{"formula": "GaP (gallium(III) phosphide)", "sg": "#216", "case": "Li interstitial at the Ga-core Lomer dislocation, Burgers vector 1/2⟨110⟩, line along ⟨110⟩, glide plane (001), core structure: 5/7 ring, one defect per 15.4 Å of line", "xc": "r²SCAN", "remark": "the crystal between the cell's cores is strongly sheared", "d_NN(Li), bulk, q = +1 [angstrom]": 2.39, "net charge on the lithium atom from Löwdin population analysis, for the bulk defect with total charge +1 [e]": 0.77}
{"formula": "InP", "sg": "F-43m", "case": "interstitial Li at the perfect screw dislocation, Burgers vector 1/2⟨110⟩, line along ⟨110⟩, core structure: glide set, reconstructed with a double period, one defect per 16.7 Å of line", "xc": "r²SCAN", "d_NN(Li), bulk, q = +1 [angstrom]": 2.54, "net charge on the lithium atom from Löwdin population analysis, for the bulk defect with total charge +1 [e]": 0.75}